First-principles data

| formula | symmetry | system | theory | remark | result | measured |
|---|---|---|---|---|---|---|
| orthorhombic Fe1 N1 Zr3 | Cmcm | aluminum dopant on an iron site (Al_Fe), 1 in 6 | HSE06 | - | electronic DOS in a window of about ±0.4 eV centered on the Fermi energy 0.447 states/eV per atom | - |
| MoIr6Rh | P-6m2 | neutral N interstitial, 24-atom cell | GGA-PBEsol | - | electronic DOS in a window of about ±0.4 eV centered on the Fermi energy 0.893 states/eV per atom | - |
| monoclinic ZnMoO4 (zinc molybdate) | P2/c | (001) facet, 7.3 Å film | GGA-PBEsol | - | EA 5.3 eV | - |
| monoclinic ZrO2 (zirconium dioxide) | C2/m | - | r²SCAN | - | calculated largest energy gap near the Fermi level 4.592 eV; calculated E_LUMO − E_HOMO 4.592 eV | ZrO2 (phase not stated): band gap 5.8 eV |
| orthorhombic Ca1 Mo1 O3 | Pnma | - | PBEsol+DMFT | - | max. long-lived d moment (PM state) 0.820 μB; largest instantaneous d-shell moment m_inst 1.858 μB | - |
| (101) tetragonal Ba2 La4 O2 Sb3 surface | I4/mmm | 14.5 Å film | r²SCAN | - | electron work function 2.5 eV | - |
| (110) tetragonal Ag1 Ca5 surface | P4/mmm | 8.0 Å film | PET-OMAD-S (machine-learned potential) | - | surface formation energy 0.5 J m⁻² | - |
| Ba4Sr2N3H3 | C2/m | - | PET-OMAD-S (machine-learned potential) | - | formation energy from the elements -0.6 eV atom⁻¹ | - |
| (100) monoclinic B1 Ca1 Ir1 surface | C2/m | 3.5 Å film | HSE06 | doubtful: it includes the strain energy of another functional's geometry | surface formation energy 1.7 J m⁻² | - |
| LaPt2B2C | I4/mmm | (100) surface, 3.8 Å film | r²SCAN | - | mean nearest-neighbor separation 1.884 Å; slab thickness d between the centres of the outermost atoms 1.816 Å; minimum atomic pair distance r_min 1.494 Å | - |
| Al1 Ba1 Cu2 | - | (10-10)-oriented film, about 7 Å thick (on the ordered crystal's own axes) | GGA-PBEsol | - | electronic DOS in a window of about ±0.2 eV centered on the Fermi energy 0.548 states/eV per atom | - |
| cubic Fe2 Ge1 Hf1 | Fm-3m | - | GGA-PBEsol | - | lowest q = 0 optical phonon frequency ν_opt (minus sign if imaginary) 196.2 1/cm | - |
| orthorhombic ZnGeO3 (zinc metagermanate) | Pnma | indium dopant on a germanium site (In_Ge), 1 in 8 | HISS | - | calculated largest energy gap near the Fermi level 4.272 eV; calculated E_LUMO − E_HOMO 0.000 eV; net spin magnetization integrated over the cell 1 μB; maximum local spin moment 0.209 μB | - |
| CsBH4 (caesium borohydride) | - | (001)-oriented film, about 14 Å thick (on the ordered crystal's own axes) | BLYP | - | ionization energy 6.2 eV | - |
| hexagonal Ni2 Sn1 Te2 | P6_3/mmc | freestanding sheet, 2 layers | TM | - | electronic DOS in a window of about ±0.2 eV centered on the Fermi energy 0.606 states/eV per atom | - |
| orthorhombic S5 Se3 Zn8 | Pmm2 | neutral selenium-on-sulfur antisite (Se_S) (site 3 of 3), 32-atom cell, from the pure elements | PBEsol+D3(BJ) | - | ΔEf 0.9 eV | - |